NaGeTaO5 [C2/c, No. 15], neutral tantalum-site vacancy, calculated in a cell of 32 atoms; PBE0@PBE (remark: doubtful); calculated maximum bandgap in the neighbourhood of the Fermi energy: 2.429 eV
GeSi5 [I-4m2], (100) surface, 5.8 Å film, hydrogen-capped; PBEsol; slab thickness between the outermost non-H nuclei: 3.883 Å; smallest separation between two non-hydrogen atoms: 2.344 Å
GaAl2Li3O6 (10-10) [P31m, No. 157], 13.9 Å thick film; HSE06@PBE; conduction band minimum below the vacuum level: 3.7 eV
In2Ga2As3Sb [R3m], (11-20) surface, 8.5 Å film; PBEsol; mean nearest-neighbour distance: 2.534 Å; vertical distance between the film's topmost and bottommost nuclei: 7.165 Å; minimum interatomic distance: 2.428 Å
Pd3Ir2 (001) [Immm, No. 71], 20.3 Å thick film; MACE-MPA-0 (machine-learned potential); surface energy: 1.7 J m-2
ZnSiN2 [P3m1]; PBEsol; lattice parameter along the a axis: 3.044 Å; length of lattice vector c: 5.211 Å
SnSSe, free-standing 2D crystal; LDA (remark: doubtful); VBM depth below vacuum: 6.4 eV
Ti2Cu [I4/mmm], (001) surface, 15.9 Å film; r2SCAN; surface energy: 2.8 J m-2
ZnPbPF [P4/nmm, No. 129]; SevenNet-l3i5 (machine-learned potential); formation enthalpy: -0.9 eV/atom
Co2MnGe [Fm-3m, No. 225], vanadium substituting for manganese, 25% V doping; optB86b-vdW; density of states within about 0.4 eV of the Fermi energy: 0.526 states/eV per atom; spin polarization near the Fermi level: 40.62 %; net spin magnetisation per cell: 18.09 Bohr magnetons; maximum spin magnetic moment on a single atom: 3.078 Bohr magnetons
V2AgLiCs4O8 [Cm, No. 8]; r2SCAN+rVV10 (remark: doubtful: it includes the strain energy of another functional's geometry); ΔE_mix vs. Cmc21 Cs2LiVO4 and Cmc21 Cs2AgVO4: 5.893 meV/atom
Ga8Se5Te3, free-standing 2D crystal; HSE06@PBE; calculated VBM–CBM gap: 2.3 eV
TiN (001), 4.2 Å thick film; PBEsol; mean nearest-neighbour distance: 2.050 Å; vertical distance between the film's topmost and bottommost nuclei: 2.187 Å; minimum interatomic distance: 2.050 Å
SnGeS2 [Cm], (010) surface, 7.9 Å film; LDA; VBM depth below vacuum: 5.0 eV
Ca2SbCl (11-20) [P3m1, No. 156], 6.9 Å thick film; PBEsol; mean nearest-neighbour distance: 2.794 Å; vertical distance between the film's topmost and bottommost nuclei: 4.932 Å; minimum interatomic distance: 2.664 Å
SnGeSeTe (11-20) [R3m, No. 160], 6.3 Å thick film; MS2; VBM depth below vacuum: 4.8 eV
tetragonal InAgSe2 (110), 8.6 Å thick film; rev-vdW-DF2; VBM depth below vacuum: 5.8 eV
CdZnAlGa3O8 [Cm]; PBE; average distance from Ga to its 4 nearest neighbors: 1.988 Å; average distance from Al to its 4 nearest neighbors: 1.843 Å
hexagonal CdTe (10-10), 12.1 Å thick film; r2SCAN; conduction band minimum below the vacuum level: 3.9 eV; vs experiment: CdTe (cubic, F-43m): electron affinity = 4.28 eV
ZnCu5 (10-10) [P-3m1, No. 164], 4.4 Å thick film; PBEsol; calculated VBM–CBM gap: 0.0 eV
Hg4MgTe5 [F222, No. 22], gallium substituting for mercury (site 1 of 2), 1 of 12 replaced; r2SCAN (remark: doubtful: it includes the strain energy of another functional's geometry); substitution energy: 0.2 eV
rock-salt HfC [Fm-3m], (110) surface, 9.7 Å film; LDA (VWN) (remark: doubtful: it includes the strain energy of another functional's geometry); surface energy: 4.1 J m-2; vs experiment: HfC (phase not stated): mean surface energy = 1.825 J/m² (1773 K, multiphase equilibrium)
WCrMo2B16 [P-1, No. 2]; PW91; density of states within about 0.4 eV of the Fermi energy: 0.115 states/eV per atom
AlSb, (110)-oriented slab, thickness t ≈ 9 Å; SCAN; conduction band minimum below the vacuum level: 4.1 eV